Simulation summary

We ran r2SCAN+D3(BJ) on C12H6Se6 [C2/c, #15] (P = 8 GPa) (remark: without LO-TO splitting) and found that its highest-frequency Γ mode without LO–TO splitting is 3272 cm⁻¹.
When ordered Sn0.25Si0.75O2 [C2, #5] ((001) plane strained biaxially by +4.5%) is calculated with PBEsol (remark: without LO-TO splitting), the highest-frequency Γ mode without LO–TO splitting is 1167 cm⁻¹.
We ran r2SCAN on GaSrSiH [P3m1, #156] (ε_biax = +2.4% in the (10-10) plane, all other strains zero) (remark: without LO-TO splitting) and found that its highest-frequency Γ mode without LO–TO splitting is 1138 cm⁻¹.
We ran EAM (force field) on TiNi2 [Fd-3m] (remark: without LO-TO splitting) and found that its highest-frequency Γ mode without LO–TO splitting is 404 cm⁻¹.